- Ru(0001) with a 1 ML pseudomorphic Rh cap: r2SCAN+rVV10 (remark: the added element's arrangement is assumed) εd − EF of surface-layer Rh -1.98 eV
- a-InGaZnO4, O atom (bonded to 2 In and 1 Ga; 2.69 Å from the defect) at an O vacancy holding one H (charge -1; as H on metal; the missing O was bonded to 1 In, 1 Ga and 1 Zn; nearest metals Ga at 1.4 Å, In at 1.7 Å, Zn at 2.2 Å, Zn at 3.3 Å and In at 3.5 Å): HSE06 on r2SCAN geometries (remark: such values missed their lab check; a learned potential made the glass; metals trap two of the electrons, and in HSE06 such forms are almost never as stable as charge +1; the sign means little, as η is near 1) C_Q(¹⁷O) 4.89 MHz
- elemental tantalum (Ta) [Im-3m], free-standing (111) slab, 1.81 nm thick,, 19 atomic layers: RPBE on rescaled r2SCAN geometries (remark: functionals differ widely on its moments) N(EF) 1.45 states/(eV atom)
- monoclinic gallium sesquioxide, Vac_Ga center, charge +2, spin 3/2, on the Ga site with 4 O at a mean 1.84 Å, about C1 symmetry, nucleus: Ga with 6 O at 1.92 to 2.09 Å, 2.0 Å from the atom with the most spin: DD-PBE0 on HSE06 geometries (remark: a lower, rearranged state exists; the state is in doubt; the ground state is unsure) nuclear quadrupole coupling constant (NQCC) of gallium-69 12.3 MHz, N↑ − N↓ in the atom's Voronoi cell -0.007 electrons
- cubic Laves phase Al2La [Fd-3m], r2SCAN structure: HSE06 + Boltzmann transport with a constant mean free path (remark: the same calculation in r2SCAN missed its lab check) ordinary Hall effect (OHE) coefficient at 295 K (weak field, negative for electrons) 3.92 ×10⁻¹⁰ m³/C
- wurtzite Zn0.67Mg0.33O doped with La (8.33% of cation sites), charge-compensated by cation vacancies (4.17% of cation sites), stress-free, one quasi-random Zn26Mg16La4O48 cell, single domain: HSE06 (remark: the same calculation in r2SCAN+rVV10 missed its lab check) piezoelectric tensor component d33 16.0 pm/V, piezoelectric tensor component d31 -8.1 pm/V, piezoelectric tensor component d15 -17.0 pm/V, piezoelectric strain coefficient d33,f of a laterally clamped film, along c 7.73 pm/V
- reaction Pd(CO)(g) + e⁻ → Pd⁺(g) + CO(g) + 2e⁻: r2SCAN-D4//ωB97X-D3(BJ) (remark: not checked against measurements) reaction threshold energy from thermochemistry at 0 K 10.74 eV
- Cu vacancy on Al-terminated D513 Cu2Al3(0001), ideal cut: r2SCAN (remark: this method missed its lab check on pure metals' adatoms; its lowest form is Al vacancy plus Al on Cu's site; a lower path may exist; another, rearranged cut of this plane is lower; this ideal face wouldn't be stable in equilibrium) Em 1.65 eV, activation energy Q for diffusion, formation plus migration, at exact stoichiometry and 300 °C 2.78 eV, migration barrier counted from the lowest metastable state on its path 1.48 eV
- aqueous cleavage of the Ge-S bond of Ge(OH)3-SGeH3 (a cluster model of sulfur-passivated germanium) by HF with H3O⁺, 3 further explicit waters, etchant at 1 mol/L, its parts already together, associative path: ωB97M-V/SMD//B3LYP-D4 (remark: this method missed its lab check) in vacuo electronic energy contribution to the free energy of activation at 25 °C -44.9 kJ/mol, ΔΔG‡_solv (continuum model, 25 °C) 43.7 kJ/mol, zero-point vibrational energy (ZPVE) contribution to the Gibbs energy of activation at 25 °C 9.8 kJ/mol, thermal enthalpy contribution to ΔG‡ at 25 °C -2.9 kJ/mol, ΔG‡ − ΔH‡ at 25 °C (entropic term, −TΔS‡) 63.6 kJ/mol
- breakdown of CH3N(CH)CH2 already adsorbed on Al/Rh-terminated RhAl(110) into CH3NCH2* and CH*: harmonic transition-state theory on optB88-vdW//rev-vdW-DF2 (remark: the same calculation in rev-vdW-DF2 missed its lab check on barriers) lg(k_fwd/s⁻¹) at 200 °C -0.5, lg(k_fwd/s⁻¹) at 300 °C 1.8, lg(k_fwd/s⁻¹) at 400 °C 3.4, log10 kb (s⁻¹ per site, unit coverages) at 300 °C 4.7
- the gas-phase dissociation InMe(dmae)⁻ → In(dmae) + CH3⁻, dmae: 2-dimethylaminoethoxo: ωB97M-V//ωB97X-D3(BJ) (remark: not checked against measurements) energy change on dissociation at 0 K 2.08 eV
- gas-phase dissociative ionization e⁻ + AlH2(tBu) → AlH(tBu) + H⁺ + 2 e⁻: ωB97M-V//ωB97X-D3(BJ) (remark: not checked against measurements) reaction threshold energy from thermochemistry at 0 K 17.07 eV
- β-Si3N4(0001) with 6.0 OH and 6.0 NH per nm², reaction O-H* + SiMe2(NMe2)2 → O-SiMe2(NMe2)* + HNMe2 (SiMe2(NMe2)2 = bis(dimethylamino)dimethylsilane), 1.50 nm² cell, gas at 10 Pa: transition-state theory on r2SCAN+rVV10 (remark: not checked against measurements; the slab has a lower form) Arrhenius activation energy for desorption of the gaseous product at 250 °C 0.79 eV, lg(A/s⁻¹), desorption of the gaseous product, T = 250 °C 16.6, log10 k_des (k_des in s⁻¹) for the gaseous product at 250 °C 9.0
- a-InGaZnO (In:Ga:Zn = 4:2:3), O atom (bonded to 2 In and 2 Zn; 3.30 Å from the defect) at an O vacancy (charge +2; the missing O was bonded to 2 In and 2 Zn; nearest metals Zn at 2.3 Å, In at 2.5 Å, Zn at 2.6 Å, In at 3.1 Å and In at 3.3 Å): HSE06 on r2SCAN geometries (remark: such values missed their lab check; a learned potential made the glass) C_Q(¹⁷O) -1.32 MHz
- single gas-phase pair of neutral Sn and Cs atoms, lowest electronic state found, positive if the Cs end is positive: scalar-relativistic r2SCAN μ at 0.35 Å separation 0.58 D, μ at 0.4 Å separation 2.54 D, μ at 0.45 Å separation 0.64 D, μ at 0.5 Å separation 0.02 D, μ at 0.6 Å separation 0.16 D, μ at 0.7 Å separation 0.91 D
- bare bixbyite In2O3(111), reaction InCl3(THF)* + 3 H* (on O) → In vacancy holding 3 H + InCl3(THF)(g) at a top In atom (originally bonded to 5 O), 1.78 nm² cell: r2SCAN+rVV10 (remark: not checked against measurements; a state may be metastable; the last uptake includes an O atom's return to its site) energy to desorb the etch product 2.82 eV